Simulation summary

| Formula | Case | Method | Remark | Result |
|---|---|---|---|---|
| monoclinic β-Ga2O3 (C2/m) with 2.78% of the O atoms replaced by Se (1.6×10²¹ cm⁻³) | periodic array of neutral dopants, site beside 3 Ga (1 of them tetrahedral), at the undoped r2SCAN lattice, no spin-orbit coupling | LAK on r2SCAN geometries | the same calculation in HSE06 missed its lab check; other states lie between the host-like edges | computed change in the band gap on doping (between the host-like band edges) 0.279 eV |
| gas-phase protolysis Ru(EtCp)(dmpd) + HCl → Ru(dmpd)Cl + EtCpH | EtCpH: 1-ethylcyclopentadiene, dmpd: 2,4-dimethylpentadienyl | r2SCAN-D4//ωB97X-D3(BJ) | the same calculation in ωB97M-V missed its lab check on activation energies; the saddle lies below the separated products | activation enthalpy at 298 K (from separated reactants, singlet path) 86.9 kJ/mol |